First-principles data

TaMo₃N₄ (P-3m1) by PET-OMAD-S (machine-learned potential) → VRH shear modulus G 199.6 GPa, E_Hill 500.7 GPa, stiffness matrix element C11 549.9 GPa, stiffness matrix element C12 208.0 GPa, stiffness matrix element C13 214.5 GPa, stiffness matrix element C33 698.2 GPa
alpha-CsCl by HSE06@PBE → calculated electronic band gap 6.64 eV; vs measured: band gap = 8.3 eV (CsCl type, mostly low-temperature values)
chalcopyrite CdGeP₂(110) surface, 4.0 Å slab by GGA-PBEsol → specific surface energy 0.61 J m⁻²
Zn₃HgS₄ (P-43m) by PBE+D3 → atomic volume 20.9 A^3/atom
TaWSi₄ (Cmmm) by GGA-PBEsol → density of states within about 0.4 eV of the Fermi energy 0.250 states/eV per atom
rutile TiO₂, vanadium-for-Ti substitution, 1/8 substitution by GGA-PBEsol (remark: doubtful) → total spin magnetic moment of the cell 1 μB
Sn₂SeTe (R-3m), In-for-Sn substitution, 1/14 substitution by r²SCAN (remark: doubtful: it includes the strain energy of another functional's geometry) → energy of substitution -0.08 eV
CGeSi4 (Imm2), (010) surface, 7.2 Å film by PET-OMat-S (machine-learned potential) → specific surface energy 1.11 J m⁻²
GaAl₂Sb₃(010) surface (Imm2), 19.8 Å slab by HSE06@PBE → conduction band minimum below the vacuum level 3.85 eV
MgLaGa (P31m), neutral La vacancy, 27-atom cell by vdW-DF2 → density of states within about 0.4 eV of the Fermi energy 0.571 states/eV per atom
lonsdaleite (C) (P63/mmc), (0001) surface, 10.4 Å film, hydrogen-capped by PBE+D3 (remark: doubtful) → calculated min. direct gap 4.100 eV; vs measured: bulk C (diamond, Fd-3m): smallest direct gap = 7.4 eV (298 K)
wurtzite BeSe (P63mc), (11-20) surface, 11.0 Å film by rSCAN → conduction band minimum below the vacuum level 2.81 eV